## Cl4Cs2CuI2Mn (space group Fmmm)
HSE06 hybrid DFT results
remark: doubtful: it includes the strain energy of another functional's geometry
energy of mixing from Cs2CuMnCl6 and Cs2CuMnI6 in the I4/mmm structure: -5.025 meV/atom